Simulation summary

Compound  System  Method  Remark  Result
dehydrated a-SiO₂ (1.4 free OH nm⁻², strained and exposed Si)  reaction Mo(CO)6 → Mo(CO)5* + CO, 1.45 nm² supercell  r2SCAN+rVV10  this method missed its lab check on barriers; one patch of a glass that a learned potential made; the slab has a lower form  reaction barrier from the adsorbed state 1.31 eV; transition-state energy relative to the separated reactants 0.64 eV
clean strained-Ge (001) surface (2×1, −1.5% in-plane strain)  reaction GeH4(g) → GeH3* + H* (dissociative adsorption) at the two atoms of one dimer (bare Ge and bare Ge), 2.48 nm² surface cell  RPBE//r2SCAN+rVV10  r2SCAN+rVV10 missed its lab check on barriers  energy barrier measured from the adsorbed state 0.60 eV; transition-state energy relative to the separated reactants 0.79 eV; reverse activation barrier Ea(rev) 1.72 eV; ΔE‡_overall, largest rise from any state to a subsequent one 0.79 eV
Si(001)-(2×1):H surface, apart from the reacting sites  reaction Cl* + H* → HCl(g) (recombinative desorption) at the two atoms of one dimer (Si-Cl and Ge-H), 2.36 nm² surface cell  rev-vdW-DF2//r2SCAN+rVV10  r2SCAN+rVV10 missed its lab check on barriers; no saddle was found  Ea 2.38 eV
bare Co(0001)  reaction Mo(NMe2)4 → C8H23MoN4* + H* (by C-H scission; Mo(NMe2)4 = tetrakis(dimethylamido)molybdenum), 0.84 nm² cell  r2SCAN+rVV10  this method missed its lab check on barriers; crowded by its periodic images  reaction barrier from the adsorbed state 0.69 eV; transition-state energy relative to the separated reactants -2.24 eV
Si(001)-2x1:H  reaction H* + H* → H2(g) (recombinative desorption) at the two atoms of one dimer (Si-H and Si-H), 2.36 nm² surface cell  HSE06-D3(BJ)//r2SCAN+rVV10 with a CCSD(T) cluster correction  r2SCAN+rVV10 missed its lab check on barriers  Ea 2.88 eV; barrier for the back reaction of the adsorbed products 0.73 eV
(110)-oriented Mo with a (2×1) superstructure of O in threefold hollows (one O per two surface Mo atoms)  reaction Hf(NMe2)4 → C8H23HfN4* + H* (by C-H scission, with the H going to the surface's O; Hf(NMe2)4 = tetrakis(dimethylamido)hafnium), 1.12 nm² supercell  rev-vdW-DF2//r2SCAN+rVV10  r2SCAN+rVV10 missed its lab check on barriers; crowded by its periodic images; other bonds change too; the adsorbed molecule has a nearly broken bond  reaction barrier from the adsorbed state 1.31 eV
TiN(100) (clean surface)  reaction [C4H9S]* + Ru(tmm)(CO)3 → [C4H9S]Ru(tmm)(CO)2* + CO (Ru(tmm)(CO)3 = tricarbonyl(trimethylenemethane)ruthenium) at a full inhibitor layer of butanethiol (bound by BuSH → C4H9S* + ½ H2; 5.6 per nm²), 1.78 nm² supercell  rev-vdW-DF2//r2SCAN+rVV10  not checked against measurements; from a constrained structure, not a true saddle; its electronic state is in doubt; the reference layer relaxed to a lower form  reaction barrier from the adsorbed state 5.33 eV
amorphous Si3N4 with 4.3 F and 4.3 NH per nm²  etch step (*N)2SiF2 + COF2(g) → (*N)SiF3 + *N(COF) (COF2 breaking the Si-N back bond; once the site has reacted with 1 HF), at the Si that starts bonded to F at 1.58, F at 1.58, N at 1.72 and N at 1.74 Å, whose 1.72 Å bond breaks, 1.16 nm² cell  rev-vdW-DF2//r2SCAN+rVV10  r2SCAN+rVV10 missed its lab check on barriers; its edge-sharing tetrahedra may be unusually reactive; one patch of a glass that a learned potential made; one site of one small amorphous model; the surface is metastable, as it has a lower form  activation energy Ea with respect to the adsorbed reactant state 0.85 eV; transition-state energy relative to the separated reactants 0.47 eV; backward barrier 1.59 eV; effective activation energy Ea,eff (greatest rise from any state to any later state) 0.85 eV
clean Cu(111)  reaction C6H6N* + H2O → aniline + OH* at a full inhibitor layer of aniline (bound by aniline → C6H6N* + ½ H2; 5.4 per nm²), 1.48 nm² supercell  rev-vdW-DF2//r2SCAN+rVV10  r2SCAN+rVV10 missed its lab check on layers' densities and losses; the reference surface relaxed to a lower form  reaction barrier from the adsorbed state 0.24 eV; transition-state energy relative to the separated reactants 0.24 eV; final-state energy with products adsorbed, relative to reactants at infinite separation 0.08 eV; reaction energy from the separated reactants to the separated products 0.18 eV; ΔE, separated reactants → separated products, annealed surface 0.03 eV; energy required to desorb the gaseous product 0.10 eV
mixed-dimer (2×4) reconstruction of clean InP(001)  reaction Sb(CH3)3(g) → Sb(CH3)2* + CH3* (dissociative adsorption; Sb(CH3)2 goes to the In atom and CH3 to the P atom) at the two atoms of one dimer (bare In and bare P), 2.77 nm² surface cell  rev-vdW-DF2//r2SCAN+rVV10  r2SCAN+rVV10 missed its lab check on barriers  energy barrier measured from the adsorbed state 2.25 eV; transition-state energy relative to the separated reactants 1.58 eV; reverse activation barrier Ea(rev) 2.64 eV
H-covered Si0.75Ge0.25(001)-2×1, strained to the lattice of Si (−1.0%)  reaction H* + H* → H2(g) (recombinative desorption) at neighbouring atoms of two dimers in one row (Si-H and Ge-H), 2.36 nm² cell  HSE06-D3(BJ)//r2SCAN+rVV10  r2SCAN+rVV10 missed its lab check on barriers; one random arrangement of the alloy  Ea 2.03 eV; barrier for the back reaction of the adsorbed products 0.02 eV; overall reaction barrier, maximum energy rise from any state to a subsequent state, including product desorption 2.09 eV
monoclinic HfO₂(001) (aminated, bridging NH₂: 3.8 nm⁻², bridging OH: 3.8 nm⁻²)  reaction NH2* + aniline → NHPh* + NH3, 1.06 nm² supercell  ωB97M-V//r2SCAN+rVV10  r2SCAN+rVV10 missed its lab check on barriers; the slab has a lower form  reaction barrier from the adsorbed state 1.07 eV; transition-state energy relative to the separated reactants -0.04 eV
α-AlF₃ (01-12) surface with one additional AlF₃ unit on it  ligand transfer F* + AlCl2(CH3) → Cl* + AlFCl(CH3), which hands Cl to the added Al atom (originally bonded to 5 F), 1.92 nm² surface cell  r2SCAN+rVV10  this method missed its lab check on barriers; a higher saddle may lie on the way; a lower path may exist; the barrier may be largely the molecule's release from another site  energy barrier from the adsorbed state 3.02 eV; transition-state energy relative to the separated reactants 0.21 eV; ETS − E_products(ads) 1.81 eV; overall activation energy with desorption included, taken as the largest climb from any state to a later one 3.12 eV
bare W(110)  reaction MoO2Cl2 → MoO2Cl2* (between the inhibitors) at a full inhibitor layer of pyridine (bound by pyridine → C5H4N* + ½ H2; 4.7 per nm²), 1.48 nm² cell  optB88-vdW//r2SCAN+rVV10  not checked against measurements; the adsorbed precursor is ionized, so this holds only at about one per cell; the inhibitors move aside, over an unknown barrier; the top may be a constrained point on the way into the layer  reaction barrier from the adsorbed state 0.71 eV
(0001)-oriented 4H-SiC whose topmost Si atoms each carry one OH  etch step (*C)3Si(OH) + HF(g) → (*C)3SiF + H2O(g) (HF replacing OH), 0.98 nm² surface cell  r2SCAN+rVV10  this method missed its lab check on barriers; on the hexagonally stacked one of this polytype's two terraces  activation energy Ea with respect to the adsorbed reactant state 1.57 eV; transition-state energy relative to the separated reactants 1.03 eV; transition-state energy relative to the adsorbed products 1.68 eV
hydroxylated monoclinic ZrO2(-111), with 2.3 terminal OH, 2.3 bridging OH and 2.3 H2O per nm²  reaction O-H* + Hf(NEtMe)4 → O-Hf(NEtMe)3* + HNEtMe (first ligand exchange), 1.33 nm² surface cell  r2SCAN+rVV10  this method missed its lab check on barriers; a higher saddle may lie on the way; the saddle covers only a later part of the step  Ea (relative to the path's starting point) 0.18 eV; transition-state energy relative to the separated reactants -1.59 eV; barrier for the back reaction of the adsorbed products 0.74 eV; overall reaction barrier, maximum energy rise from any state to a subsequent state, including product desorption 0.57 eV
clean GaN(000-1)-2×2 with Ga adatoms  reaction H2(g) → H* + H* (dissociative adsorption; H goes to the N rest atom and H to the Ga adatom) at an adatom and the nearest rest atom (bare Ga and bare N), 1.05 nm² cell  HSE06-D3(BJ)//r2SCAN+rVV10  r2SCAN+rVV10 missed its lab check on barriers  energy barrier measured from the adsorbed state 0.31 eV; transition-state energy relative to the separated reactants 0.17 eV; reverse activation barrier Ea(rev) 3.24 eV
clean GaP(110)  reaction Mg(C5H5)2(g) → MgC5H5* + C5H5* (dissociative adsorption; MgC5H5 goes to the Ga atom and C5H5 to the P atom) at two top atoms that surface each other across a trough (bare Ga and bare P), 1.25 nm² cell  ωB97M-V//r2SCAN+rVV10  r2SCAN+rVV10 missed its lab check on barriers; the saddle covers only part of the step  energy barrier measured from the adsorbed state 1.30 eV; transition-state energy relative to the separated reactants 0.20 eV; reverse barrier (from the adsorbed state) 0.22 eV; ΔE‡_overall, largest rise from any state to a subsequent one 1.30 eV
δ-ZnCl2(100)  ligand transfer Cl* + H(Me2amd) → Me2amd* + HCl (Me2amd = N,N'-dimethylacetamidinate), which hands Me2amd to a top Zn atom (originally bonded to 4 Cl), 1.82 nm² cell  RPBE//r2SCAN+rVV10  r2SCAN+rVV10 missed its lab check on barriers; a lower path may exist; no saddle was found; other bonds change too; the product has a lower form  energy barrier from the adsorbed state 1.55 eV
H/AlN(000-1)  reaction H* + H* → H2(g) (recombinative desorption) at two neighbouring top atoms (N-H and N-H), 3/4 ML H, 1.00 nm² supercell  HSE06-D3(BJ)//r2SCAN+rVV10  r2SCAN+rVV10 missed its lab check on barriers; a spin crossing wasn't calculated; its electronic state is in doubt; the path was followed in a higher electronic state  Ea 5.71 eV; barrier for the back reaction of the adsorbed products 0.61 eV
clean Si0.25Ge0.75(001)-2×1  reaction GeH4(g) → GeH3* + H* (dissociative adsorption) at the two atoms of one dimer (bare Si and bare Si), 2.51 nm² cell  r2SCAN+rVV10  this method missed its lab check on barriers; one random arrangement of the alloy  energy barrier measured from the adsorbed state 0.32 eV; transition-state energy relative to the separated reactants -0.06 eV; reverse activation barrier Ea(rev) 2.29 eV
a-Al₂O₃ with an OH site density of 7.2 sites/nm²  reaction C3H9OSi* + H2 → C3H10OSi + H* at a full inhibitor layer of (dimethylamino)trimethylsilane (bound by SiMe3(NMe2) + H* → SiC3H9* + C2H7N; 2.7 per nm²), 1.11 nm² supercell  r2SCAN+rVV10  this method missed its lab check on layers' densities and losses; one patch of a glass that a learned potential made; the slab has a lower form  reaction barrier from the adsorbed state 2.01 eV; transition-state energy relative to the separated reactants 1.91 eV; final-state energy with products adsorbed, relative to reactants at infinite separation 1.63 eV; reaction energy from the separated reactants to the separated products 2.01 eV; energy required to desorb the gaseous product 0.38 eV
amorphous Si₄₀O₄₀N₁₈C₁₀H₁₄ cell representing SiOCN with 11 at.% H  reaction Si-C + H2 → Si-H + H-C of one molecule with one Si-C bond, for the bond with the lowest-energy transition state found  PBE0-D3(BJ) on r2SCAN+rVV10 geometries  barely checked against measurements; the glass is a bond-switching model; probably about 0.2 eV too low, to judge by coupled cluster on molecules  activation energy Ea from the lowest-energy pre-reaction state at the bond 1.78 eV